Simulation summary

Within DFT-PBE, a ZrSi2(110) slab [No. 70] (11.0 Å thick) is found to have a density of states N(E) averaged over approximately E_F ± 0.2 eV of 0.463 states/eV per atom.

Within DFT-HSE06, the (100) surface of GeSc2Se2Te2 [Imm2] (8.3 Å film) is found to have an ionisation energy of 4.61 eV.

Ga4Te3Se [No. 164] was studied in r²SCAN+D3(BJ), where its lattice parameter a equals 3.996 Å and its cell length c equals 33.49 Å.

Within DFT-PBE, a GeSi2(11-20) slab [No. 156] (5.9 Å thick hydrogen-passivated film) is found to have a centre-to-centre vertical distance between the film's highest and lowest atoms other than hydrogen of 3.921 Å and a shortest distance between non-H atoms of 2.355 Å.

Within WC, a Co2Mn(0001) slab [No. 164] (5.9 Å thick) (remark: doubtful: it includes the strain energy of another functional's geometry) is found to have a surface energy of 2.50 J m-2.

Within DFT-PBEsol, a Ni3Pd2(001) slab [No. 12] (5.5 Å thick) is found to have a density of states N(E) averaged over approximately E_F ± 0.2 eV of 1.570 states/eV per atom, a spin polarisation of the electronic states near the Fermi level of -78.93 % and a maximum spin magnetic moment on a single atom of 0.883 Bohr magnetons.

Within DFT-PBEsol, a C40 TaGe2(0001) slab (13.5 Å thick) is found to have an average nearest-neighbour interatomic distance of 2.608 Å, a film thickness measured between the outermost atomic centers of 11.65 Å and a minimum atomic pair distance r_min of 2.548 Å.

L10 PtPd was studied in rev-vdW-DF2, where its density of states N(E) averaged over approximately E_F ± 0.2 eV equals 1.913 states/eV per atom and its mean Fermi velocity ⟨v_F⟩ equals 3.221 10⁵ m/s.

Zn substituting for In in ScCu2InO4 [P-3m1] (under -1% of biaxial strain in the (0001) plane, 1 in 4) was studied in DFT-PBEsol, where its ΔE_sub equals 1.04 eV.

Within LDA (VWN), the neutral point defect v(Al) in AlInScN3 [No. 156] (24-site supercell) (remark: doubtful: the moment doesn't fit the electron count, so bands are partly filled on this k-mesh) is found to have a total spin magnetic moment of the cell of 1.176 Bohr magnetons and a maximum spin magnetic moment on a single atom of 0.233 Bohr magnetons.

Within DFT-PBE, a neutral B vacancy (2-fold site) in GaB2N2As [Cm] (36-atom cell, from the pure elements) (remark: doubtful: it includes the strain energy of another functional's geometry) is found to have a formation energy of 0.54 eV.

The (010) surface of CoNiB2 [Amm2] (7.2 Å film) was studied in PET-OMat-S (machine-learned potential), where its surface energy equals 2.74 J m-2.